Simulation summary

| Crystal | Space group | Case | Method | Result |
|---|---|---|---|---|
| tetragonal LaNaO₆Zr₂ | P4/mmm | - | SevenNet-0 (machine-learned potential) | lowest q = 0 optical phonon frequency ν_opt (minus sign if imaginary) -89.83 cm^-1 |
| TaNbBi2 | Imm2 | - | DFT-LDA | lowest q = 0 optical phonon frequency ν_opt (minus sign if imaginary) 83.36 cm^-1 |
| GaAl2BN4 | P3m1 | - | MACE-MPA-0 (machine-learned potential) | lowest q = 0 optical phonon frequency ν_opt (minus sign if imaginary) 119.7 cm^-1 |
| tetragonal ordered Ga₀.₅Al₀.₅P | P4̄m2 | +2% biaxial strain in (001), no Poisson relaxation | GGA-PBE | lowest q = 0 optical phonon frequency ν_opt (minus sign if imaginary) 127.0 cm^-1; ⟨ε∞⟩ 9.579; orientationally averaged refractive index in the long-wavelength limit 3.095 |
| gallium(III) nitride | - | - | r²SCAN | lowest q = 0 optical phonon frequency ν_opt (minus sign if imaginary) 142.4 cm^-1 |
| orthorhombic ordered In₀.₅Al₀.₅Sb | Pmn2₁ | - | GGA-PBEsol | lowest q = 0 optical phonon frequency ν_opt (minus sign if imaginary) 28.19 cm^-1 |
| trigonal Al₂InSb₃ | P3m1 | +1% [0001] uniaxial strain | GGA-PBEsol | lowest q = 0 optical phonon frequency ν_opt (minus sign if imaginary) 36.13 cm^-1 |
| IrAgCuIn | Pmmm | - | vdW-DF-cx | lowest q = 0 optical phonon frequency ν_opt (minus sign if imaginary) 107.8 cm^-1 |